Simulation summary

We ran r²SCAN+rVV10 on monoclinic SnGaSr2N [P21/m, #11] and found that its interband ε2 (3 eV) is 10 and its interband ε2 (5 eV) is 6.9. When Y4Co3Ge8 [Pmm2] is calculated with r2SCAN, the interband ε2 (0.5 eV) is 58, the interband ε2 (0.75 eV) is 35, the interband ε2 (1 eV) is 23, the interband ε2 (1.25 eV) is 15, the interband ε2 (1.5 eV) is 14 and the interband ε2 (2 eV) is 14. When ScCu8 [I4/mmm] is calculated with r2SCAN, the interband ε2 (3 eV) is 14 and the interband ε2 (5 eV) is 5.3. We ran r2SCAN on orthorhombic Ag4Mg4Sr3 [Immm, #71] and found that its interband ε2 (0.5 eV) is 111, its interband ε2 (0.75 eV) is 67, its interband ε2 (1 eV) is 38, its interband ε2 (1.25 eV) is 26, its interband ε2 (1.5 eV) is 15 and its interband ε2 (2 eV) is 7.6. When tetragonal PdMgSrSi2 [I-4m2, #119] is calculated with r2SCAN, the interband ε2 (3 eV) is 11 and the interband ε2 (5 eV) is 7.4. We ran r²SCAN+rVV10 on rhombohedral YLaGeSe [R3m, #160] and found that its interband ε2 (3 eV) is 8.9 and its interband ε2 (5 eV) is 7.4. When monoclinic Au9Zr [C2/m, #12] is calculated with r2SCAN, the interband ε2 (0.5 eV) is 63, the interband ε2 (0.75 eV) is 50, the interband ε2 (1 eV) is 47, the interband ε2 (1.25 eV) is 38, the interband ε2 (1.5 eV) is 31 and the interband ε2 (2 eV) is 20. We ran r2SCAN on tetragonal AlGa2Zr2 [P4/mbm, #127] and found that its interband ε2 (3 eV) is 19 and its interband ε2 (5 eV) is 11. We ran r2SCAN on tetragonal RhTiHf [P4/mmm, #123] and found that its interband ε2 (3 eV) is 15 and its interband ε2 (5 eV) is 9.5. We ran r2SCAN on monoclinic AgCuSr3 [C2/m, #12] and found that its interband ε2 (3 eV) is 3.0 and its interband ε2 (5 eV) is 2.0. We ran r²SCAN+rVV10 on orthorhombic Bi2IrMg6 [Immm, #71] and found that its interband ε2 (3 eV) is 15 and its interband ε2 (5 eV) is 6.4. When tetragonal Pt2VNb [P4/mmm, #123] is calculated with r2SCAN, the interband ε2 (0.5 eV) is 22, the interband ε2 (0.75 eV) is 23, the interband ε2 (1 eV) is 34, the interband ε2 (1.25 eV) is 42, the interband ε2 (1.5 eV) is 41 and the interband ε2 (2 eV) is 35.